First-principles data

According to r2SCAN, Co3Sn2Se2 (No. 166) has a Se 4p orbital occupancy per atom of 4.4 and a centre of gravity of the occupied Se 4p states with respect to the Fermi energy of -4.63 eV.
According to r2SCAN, SrPdAgGa2 (No. 129) has a G-modulus of 18.6 GPa, a Young modulus of 51.1 GPa, a negative ratio of transverse to axial strain of 0.37, a density ρ of 6.99 g/cc, a hydrostatic bulk modulus of 66.3 GPa and a universal anisotropic index of 1.4.
At the r2SCAN level, Ba4AgF10 (No. 166) shows a density ρ of 5.08 g/cc.
According to r2SCAN, LaPd3Al2 (No. 191) (remark: metallic, and in good metals electrons carry most of the heat) has a Pugh's ratio B/G of 2.22, a speed of sound (longitudinal) of 5.05 km s⁻¹, a speed of sound (transverse waves) of 2.68 km s⁻¹, an average sound velocity of 2.99 km s⁻¹, a Debye temperature θ_D of 338 K and a minimum lattice thermal conductivity κ_min of 0.83 W/m-K.
According to HSE06, KNa3Pa2S6 (C2/m) has a computed lowest direct bandgap of 2.06 eV.
According to r2SCAN+rVV10, LiNpSn2Cl8 (No. 2) has a heat of formation of -1.72 eV atom⁻¹.
According to r2SCAN, Sm3NiAlS7 (No. 173) has a Sm 5d orbital occupancy per atom of 1.8, a Ni 3d orbital occupancy per atom of 8.5, a Ni 3d-band center vs. VBM (occupied states) of -2.20 eV, an Al 3p orbital occupancy per atom of 1.6, a S 3p orbital occupancy per atom of 4.8 and a S 3p-band center vs. VBM (occupied states) of -2.39 eV.
At the r2SCAN level, LiNbO3-type lithium tantalate shows an average Bader charge of Li of 0.91 e, an average Bader charge of Ta of 3.04 e and an average Bader charge of O of -1.32 e.